[PBEsol] (010) monoclinic NaOH surface, 8.4 Å film: slab thickness between the outermost nuclei = 7.881 Å, minimum atomic pair distance r_min = 0.974 Å
[PBE] ZrBe5 (R32) (remark: doubtful: the cell and its end members may not have kept one structure): mixing energy relative to Be and Zr in the P63/mmc structure = 348.1 meV atom⁻¹
[r2SCAN] rhombohedral bismuth selenide Bi3Se4 (R-3m), ultrathin sheet, 2 layers: density of states within about 0.2 eV of the Fermi energy = 0.367 states/eV per atom
[PBE] (11-20) rhombohedral CdMnSeTe surface (R3m), 4.4 Å film (remark: not the ground state): net magnetization = 1.25 μ_B/atom